Simulation summary

* hexagonal CeNiGe (P6<sub>3</sub>/mmc, No. 194): DFT-r2SCAN (remark: the magnetic order is undecided) maximum on-site magnetic moment 0.40 μB, saturation magnetisation μ_0M_s 0.00 T, FM stabilisation energy against the most favourable competing order -2 meV per magnetic atom
* tetragonal Cs<sub>2</sub>HgHfO<sub>4</sub> (P4/mmm, No. 123): DFT-r2SCAN ΔH<sub>f</sub> -2.0 eV atom⁻¹